Calculated properties

5-layer MoSe2 (stacking AbA, CaC, AbA, BcB, CaC) (stacking listed bottom to top, anions in uppercase) was studied in rev-vdW-DF2 (remark: not checked against measurements), where its lattice constant (fixed at the lone layer's) equals 3.294 Å, its electrostatic potential step (vacuum above minus below) equals -109.4 mV and its out-of-plane 2D polarization (positive upward) equals -0.969 pC/m.

A Ga atom (bonded to 4 O; 3.65 Å from the defect) at an O vacancy (charge 0; the missing O was bonded to 2 In, 1 Ga and 1 Zn; nearest metals In at 1.7 Å, Ga at 1.8 Å, Zn at 2.2 Å, In at 2.4 Å and In at 3.4 Å) in amorphous In-Ga-Zn oxide (In:Ga:Zn = 3:2:1) was studied in HSE06 on r2SCAN geometries (remark: such values missed their lab check; a learned potential made the glass), where its quadrupole coupling C_Q of ⁷¹Ga equals 9.6 MHz.

Within PBEsol on HSE06 geometries, Al on Zr's site next to C on O's site in monoclinic ZrO2 (P21/c) (charge +2, spin 1/2, on the O site with 3 Zr at a mean 2.09 Å, about C1 symmetry, nucleus: Zr with 7 O at 2.03 to 2.36 Å, 3.41 Å from the atom with the most spin) (remark: the isotropic part is numerically unsure by about 3 MHz; the isotropic part lacks core polarization) is found to have an isotropic ⁹¹Zr hyperfine coupling a of -7.03 MHz.

Within DFT-PBEsol, an ordered alloy with Sn on 1 of 8 Ge sites in Ge (Fd-3m) (Ge7Sn (P-43m), uncharged cell, pure shear stress on (111) along [11-2], other stresses zero) is found to have a true shear stress (at 21% shear strain) of 3.91 GPa, a true shear stress (at 24.5% shear strain) of 3.91 GPa, a true shear stress (at 28% shear strain) of 3.86 GPa and a true shear stress (at 31.5% shear strain) of 3.62 GPa.

Within DFT-HSE06, a nearest-neighbor Si_Al–Zr_Al pair in wurtzite AlN (charge +1, spin 1/2, about C1 symmetry, nucleus: Zr with 5 N at 2.03 to 2.73 Å, part of the defect and with the most spin) (remark: not checked against measurements) is found to have a quadrupole coupling eQVzz/h of ⁹¹Zr of -21.0 MHz and a field-gradient asymmetry η of 0.69.

Ti(CH3)Cl3(ads) → Ti(CH2)Cl3(ads) + H(ads) on Al-terminated Al3Ti(110), CH3CH(CH2)CH3-precovered at 3.6 nm⁻² (slab area 1.4 × 10⁻¹⁴ cm² per cell) was studied in RPBE//rev-vdW-DF2 (remark: a lower path may have been missed; the reactant is unbound in this method, so this means little), where its activation barrier from the adsorbed reactant equals 2.40 eV.

SiH2I2(a) → SiHI2(a) + H(a) on Si-terminated NbSi2(10-12) predosed to a coverage of 5.2 I atoms/nm² (slab area 1.53 × 10⁻¹⁴ cm² per cell) was studied in RPBE//rev-vdW-DF2 (remark: the surface itself rearranges; the reactant is unbound in this method, so this means little), where its activation barrier from the adsorbed reactant equals 0.96 eV.

An S atom (bonded to 2 H, and to Hf of the surface) of intact adsorbed H2S on fluorinated monoclinic HfO2(-111) surface (18.3 F/nm²) (coverage 0.76 × 10¹⁴ cm⁻²) was studied in HSE06 ΔSCF on r2SCAN+rVV10 geometries (remark: its lab check passed, but had no case like this; the surface is metastable, as it has a lower form; a bond of the surface opens), where its core-level S 2p3/2 binding energy (from the vacuum level of the adsorbate-free surface, calibrated to one measured line) equals 170.56 eV.

A nearest-neighbor N_As–H_i pair in zincblende GaAs (spin state with total moment 1 μB for defect charge 0 and 0 μB for defect charge -1, metastable form of the defect at charge 0) was studied in DFT-HSE06 (remark: from an extrapolated curve; such values missed their lab check), where its relaxation energy (charge 0, from the geometry of charge -1) equals 0.83 eV.

Within DFT-r2SCAN, InAs (F-43m) (in shear on (001) along [110], other stresses relaxed) is found to have a lowest phonon frequency (over a small supercell's wavevectors without the translations, negative if imaginary, at 28% shear strain) of 0.61 THz.

The reaction NH3(g) → NH2* + H* (dissociative adsorption; NH2 goes to the In atom and H to the P atom) at the two atoms of one dimer (bare In and bare P) on clean mixed-dimer 2×4 reconstruction of InP(001) (simulation box cross-sectional area: 2.77 nm2) was studied in r2SCAN+rVV10, where its zero-point correction to the activation barrier (from the adsorbed state) equals -0.19 eV, its zero-point correction to the transition-state energy (relative to the separated reactants) equals -0.10 eV, its zero-point correction to the adsorption energy before reaction equals 0.09 eV and its zero-point correction to the reaction energy (from the separated reactants to the product) equals -0.06 eV.

the silylation channel of the gas-phase SnCl2 + SiHCl3 reaction leading to Sn(SiCl3)Cl + HCl was studied in CCSD(T)//ωB97X-D3(BJ) (remark: not checked against measurements; its basis overbinds saddles with such heavy atoms, so the barrier is probably too low), where its activation enthalpy at 298 K (from separated reactants, singlet path) equals 139.1 kJ/mol.

Ba-Ta co-doped m-ZrO2 (P21/c), 6.25 cat% Ba and 12.5 cat% Ta (stress-free, Zr26Ta4Ba2O64 SQS supercell, one configuration) was studied in HSE06 on r2SCAN+rVV10 geometries (remark: not checked against measurements), where its theoretical band gap (counting any defect levels) equals 4.7 eV.

A C atom (bonded to 3 H and C) of intact adsorbed acetic acid on bare bixbyite In2O3(111) (coverage 0.56 per nm²) was studied in r2SCAN+rVV10 (remark: at best metastable, as a reacted form is lower), where its bond length C-H equals 1.09 Å, its bond length C-C equals 1.51 Å and its height above the adsorbate-free surface's top heavy atom equals 2.3 Å.

the aqueous reaction HF + Sn(OH)3(OSnF2(OH)) → SnF3(OH) + Sn(OH)4 (undissociated molecules at 1 mol/L in pure water, no explicit solvent) was studied in ωB97M-V/C-PCM//B3LYP-D4 (remark: checked against only a few measurements), where its Gibbs energy of reaction at 25 °C equals -16.4 kJ/mol.

Within r2SCAN+rVV10, the reaction Hf(NMe2)4 → Hf(NMe2)3* + NMe2* (dissociative adsorption) on clean (110) surface of Ta (slab model with a 1.23 nm² lateral cell) is found to have a zero-point correction to the activation barrier (from the adsorbed state) of -0.04 eV, a zero-point correction to the transition-state energy (relative to the separated reactants) of -0.08 eV, a zero-point correction to the adsorption energy before reaction of -0.04 eV and a zero-point correction to the reaction energy (from the separated reactants to the product) of -0.07 eV.

CH3O-precovered (7.9 nm⁻²), Si-terminated TaSi2(10-12) with adsorbed SiHCl3 (slab area 1.53 × 10⁻¹⁴ cm² per cell) was studied in rev-vdW-DF2 (remark: the surface itself rearranges; the layer rearranges into a lower form than its reference; an adsorbed state may be short-lived; the layer has a lower arrangement that the search missed; the search may have missed a lower arrangement of the layer; may include a further rebuilding of the surface), where its net Bader charge on the adsorbate equals -0.02 e, its work function change on adsorption equals 0.28 eV and its highest harmonic wavenumber of the adsorbate equals 2195 cm-1.

the gas-phase dipolar dissociation e⁻ + Mn(CF3)(CO)5 → Mn(CF3)(CO)4⁻ + CO⁺ + e⁻ was studied in PBE0-D3(BJ)//ωB97X-D3(BJ) (remark: not checked against measurements), where its thermochemical threshold energy at 0 K equals 12.92 eV.

Within DFT-r2SCAN, a nearest-neighbor Ge_Si–V_Si pair in 4H-SiC (both on k sites of Si, spin moment 2 μB in charge state -2 and 1 μB in charge state -3) (remark: the spin is unsure; the pair isn't bound at some charges; such values missed their lab check) is found to have a relaxation energy (charge -2, from the geometry of charge -3) of 0.28 eV, a Huang Rhys factor (charge -2, from the geometry of charge -3) of 3.9, an effective phonon energy (charge -2, along the -2/-3 configuration coordinate) of 62 meV, a relaxation energy (charge -3, from the geometry of charge -2) of 0.30 eV, a Huang Rhys factor (charge -3, from the geometry of charge -2) of 3.9 and an effective phonon energy (charge -3, along the -2/-3 configuration coordinate) of 67 meV.

a single Y adatom on Ru(0001) was studied in r2SCAN+rVV10 (remark: this method missed its lab check on metal adatoms), where its adsorption energy from the free atom (negative if bound) equals -6.172 eV.

Within r2SCAN ΔSCF on r2SCAN+rVV10 geometries, a C atom (in C2H5; bonded to 2 H and C, and to Ga of the surface) of reacted ZnEt2 (split into C2H5Zn (on Ga and O) and C2H5 (on Ga)) on clean (010) surface of β-Ga2O3 (coverage 0.73 × 10¹⁴ cm⁻²) (remark: not checked against measurements; the surface is metastable, as it has a lower form; other products may be lower) is found to have a core-level C 1s binding-energy shift (relative to C bonded to 2 H, C and Zn in gaseous ZnEt2) of 0.01 eV, an initial-state part of the C 1s shift (relative to C bonded to 2 H, C and Zn in gaseous ZnEt2) of 1.18 eV and a final-state (screening) part of the C 1s shift (relative to C bonded to 2 H, C and Zn in gaseous ZnEt2) of -1.17 eV.

Within r2SCAN + transition-state theory with r2SCAN vibrations, the Al_i defect in AlPd (P2_13) (remark: this method missed its lab check on diffusion in compounds; its lowest form is Al on Pd's site plus Pd interstitial; the barrier is too low for transition-state theory) is found to have a log10 of the defect's own diffusion coefficient in cm²/s at 300 °C of -4.1.

A Zn atom (neighbours O at 1.83, 1.86 and 1.97 Å; nearest metal Zn at 2.91 Å; 2.24 Å from the defect) at an O vacancy (charge +2; the missing O was bonded to 1 In and 3 Zn; nearest metals Zn at 2.2 Å, Zn at 2.4 Å, Zn at 2.4 Å, In at 2.6 Å and Zn at 3.1 Å) in indium zinc oxide (amorphous, 1 In per 3 Zn) was studied in DFT-r2SCAN (remark: not checked against measurements; a learned potential made the glass; without the cell's charged background, about 0.2 eV higher per unit of positive charge; with the core hole its sign may differ), where its initial-state Zn 1s binding-energy shift (relative to its element's mean in the defect-free film) equals 0.95 eV and its initial-state Zn 1s binding-energy shift (relative to the same atom without the defect) equals 1.35 eV.

Within r2SCAN+rVV10, hydroxylated hexagonal La2O3(0001) (rearranged, surface OH) with 5.0 HF/nm² adsorbed (periodic surface cell, 1.20 nm² in area) (remark: a rebuilt layer, which a real surface needn't reach) is found to have a number of broken back bonds in the cell of 9.

the gas-phase ion-pair formation e⁻ + GeMe(NMe2) → GeMe⁻ + NMe2⁺ (rearranged) + e⁻ was studied in PBE0-D3(BJ)//ωB97X-D3(BJ) (remark: not checked against measurements), where its thermochemical threshold energy at 0 K equals 8.22 eV.

The etch step (*O)SiF3 + CHF3(g) → *OCHF2 + SiF4(g) (CHF3 breaking the last Si-O back bond; once the site has reacted with 2 HF) on SiO2 (amorphous, F coverage 4.1 nm⁻²) (initial d(Si-F) = 1.56, 1.57, 1.57 Å and d(Si-O) = 1.60 Å at the reacting Si, 1.60 Å bond broken, cell area 1.45 nm²) was studied in transition-state theory on r2SCAN+rVV10 (remark: this method missed its lab check on barriers; a lower path may exist; one patch of a glass that a learned potential made; one site of one small amorphous model; the surface is metastable, as it has a lower form), where its log10 of the rate of crossing the barrier in s⁻¹ (from the gas at 1 Torr, per free site, 25 °C) equals -43.0, its log10 of the rate of crossing the barrier in s⁻¹ (from the gas at 1 Torr, per free site, 250 °C) equals -24.1, its log10 of the rate of crossing the barrier in s⁻¹ (from the gas at 1 Torr, per free site, 600 °C) equals -13.9, its log10 of the rate constant of crossing the barrier in s⁻¹ (from the adsorbed state, 25 °C) equals -37.7, its log10 of the rate constant of crossing the barrier in s⁻¹ (from the adsorbed state, 250 °C) equals -16.9 and its log10 of the rate constant of crossing the barrier in s⁻¹ (from the adsorbed state, 600 °C) equals -5.7.

MgZnO2:W (space group Pmc2₁) with W substituting 6.25% of Zn, [W_Zn] = 1.3×10²¹ cm⁻³ (ordered alloy, periodic array of neutral dopants, at the undoped r2SCAN lattice, site symmetry 1, no spin-orbit coupling) was studied in LAK on r2SCAN geometries (remark: not checked against measurements; another form is close in energy, and other methods may prefer it), where its theoretical mean energy of the minority-spin impurity band in the gap (above the valence band edge) equals 2.25 eV, its theoretical bottom of the minority-spin impurity band in the gap (above the valence band edge) equals 2.01 eV, its theoretical top of the minority-spin impurity band in the gap (above the valence band edge) equals 2.31 eV, its filling of the minority-spin impurity band in the gap equals 100 %, its share on W of the minority-spin impurity band in the gap equals 23 % and its share on W's neighbors of the minority-spin impurity band in the gap equals 16 %.

Within DFT-HSE06, a nearest-neighbor Mg_Hf–W_Hf pair in ZrHfO4 (Pc) (polar orthorhombic phase, Hf and Zr in alternate (001) planes, charge -1, spin 1/2, about C1 symmetry, nucleus: Mg with 6 O at 2.07 to 2.26 Å, part of the defect, 3.64 Å from the atom with the most spin) is found to have a net spin on the atom (in its Voronoi cell) of 0.000 electrons.

Within LC-ωPBE-D3(BJ)/SMD//B3LYP-D4, HCl attack on a ScCl2(H2O)-OSc(OH)2(H2O) cluster representing Sc2O3 with Sc–O bond rupture in aqueous medium (pathway with the new ligand coordinating to the metal first, 3 additional explicit waters, preformed etchant complex at 1 mol/L) (remark: this method missed its lab check; the change with temperature is unreliable; the metal has fewer neighbors than in many solids, so may react far more easily than its film; the metal may hold too few waters; ωB97M-V's barriers on metals are below measured ones; forms with a further bridge, which can be much lower, were left out) is found to have a log10 of the Eyring rate per bond in s⁻¹ (80 °C, 1 mol/L of preassociated etchant) of 4.1.

Within r2SCAN on HSE06 geometries, Hf on Ge's site next to a vacancy of O in alpha-quartz GeO2 (P3121) (charge +1, spin 1/2, about C1 symmetry, nucleus: Ge with 4 O at 1.73 to 1.75 Å, 3.19 Å from the atom with the most spin) (remark: this charge is never the stable one) is found to have a quadrupole coupling eQVzz/h of ⁷³Ge of 8.46 MHz and a net spin on the atom (in its Voronoi cell) of 0.014 electrons.

the transition state of the gas-phase ligand exchange MoHCp(CO)3 + SiH3N(CH3)2 → Mo(N(CH3)2)Cp(CO)3 + SiH4 (on the singlet surface) was studied in ωB97X-D3(BJ), where its Mo-H distance (breaking bond) equals 2.17 Å, its Mo-H Mayer bond order (breaking bond) equals 0.35, its Si-N distance (breaking bond) equals 1.91 Å, its Si-N Mayer bond order (breaking bond) equals 0.64, its Mo-N distance (forming bond) equals 2.24 Å and its Mo-N Mayer bond order (forming bond) equals 0.50.

a C dangling bond (backed by three Si, a C adatom over a second-layer C) near the interface of SiO2 on the polar faces of 4H-SiC (0.5 Å into the amorphous SiO2 from interface 1, the Si face, (0001), of 4H-SiC against SiO2, total charge 0, reaction: C• + HF → C-F + H) was studied in DFT-r2SCAN (remark: one path at one site in one model; a route with other bond changes is lower; the released atom ends up bonded, not free; an end point may not be fully relaxed; more than one step, with one saddle converged; the path dips below its start; not checked against measurements), where its forward barrier equals 1.54 eV.